Calculated properties

We ran PBEsol, with HSE06's band energies on MoSSe (P6_3mc, hexagonal) (carriers: holes) and found that its acoustic-phonon share of the inverse hole mobility 1/μh (nearest 5%) is 55 % and its hole density-of-states effective mass (HSE06 bands) is 0.70 mₑ.

When LaSe2Tl (R-3m, rhombohedral) (carriers: holes) is calculated with PBEsol, with HSE06's band energies, the acoustic-phonon share of the inverse hole mobility 1/μh (nearest 5%) is 0.00 % and the hole density-of-states effective mass (HSE06 bands) is 0.32 mₑ.

We ran PBEsol, with HSE06's band energies on ZnBe3Te4 (I-42m) (carriers: holes) and found that its acoustic-phonon share of the inverse hole mobility 1/μh (nearest 5%) is 10 % and its hole density-of-states effective mass (HSE06 bands) is 0.47 mₑ.

When 2H-AgGaO2 (carriers: holes) is calculated with PBEsol, with HSE06's band energies, the acoustic-phonon share of the inverse hole mobility 1/μh (nearest 5%) is 15 % and the hole density-of-states effective mass (HSE06 bands) is 7.02 mₑ.

When PSi (P4_2/m, tetragonal) (carriers: holes) is calculated with PBEsol, with HSE06's band energies, the acoustic-phonon share of the inverse hole mobility 1/μh (nearest 5%) is 5 % and the hole density-of-states effective mass (HSE06 bands) is 1.39 mₑ.

We ran PBEsol, with HSE06's band energies on SeTeW (P-6m2, hexagonal) (carriers: holes) and found that its acoustic-phonon share of the inverse hole mobility 1/μh (nearest 5%) is 5 % and its hole density-of-states effective mass (HSE06 bands) is 0.56 mₑ.

We ran PBEsol, with HSE06's band energies on WMoTe2Se2 (P-6m2) (carriers: holes) and found that its acoustic-phonon share of the inverse hole mobility 1/μh (nearest 5%) is 10 % and its hole density-of-states effective mass (HSE06 bands) is 1.21 mₑ.

When Be3Se4Zn (I-42m, tetragonal) (carriers: holes) is calculated with PBEsol, with HSE06's band energies, the acoustic-phonon share of the inverse hole mobility 1/μh (nearest 5%) is 5 % and the hole density-of-states effective mass (HSE06 bands) is 0.59 mₑ.